We ran r2SCAN with HSE06 band edges on C at the O position (C_O) in moganite (SiO2) (8f site at (0.21, 0.43, 0.69), most favorable growth conditions for the defect) (remark: further charges may be stable) and found that its formation energy with the Fermi level at midgap is 4.01 eV.
We ran DFT (r2SCAN) on the (001) surface of BiTa3O9 (P21/m) (ending in 2 O over Bi, from the bulk band edges) and found that its electron affinity is 3.5 eV.